DFT results

| Compound | Case | Theory | Remark | Lower limit of log10 of the uptake-rate ratio Ru(0001)/Al2O3 at 150 °C | Lower limit of log10 of the uptake-rate ratio Ru(0001)/Al2O3 at 250 °C | Lower limit of log10 of the uptake-rate ratio Ru(0001)/Al2O3 at 350 °C | log10(uptake rate on Ru(0001) / uptake rate on Al2O3) at 150 °C, upper limit | log10(uptake rate on Ru(0001) / uptake rate on Al2O3) at 250 °C, upper limit | log10(uptake rate on Ru(0001) / uptake rate on Al2O3) at 350 °C, upper limit |
|---|---|---|---|---|---|---|---|---|---|
| bare Ru(0001) versus amorphous Al2O3 with 7.2 OH per nm² | initial uptake of RuO4 with no inhibitor, precursor at 10 Pa | transition-state theory on rev-vdW-DF2//r2SCAN+rVV10 (no better than guessing on published processes) | this method missed its lab check on sticking probabilities; first steps on ideal surfaces, not a film's selectivity; one patch of a glass that a learned potential made; the limits are for a further step that takes 1 s or no time; the slab has a lower form; this approach missed its lab check on selectivity; uptake on Ru(0001) may be too high | 10.5 | 9.3 | 8.4 | 16.9 | 17.1 | 17.2 |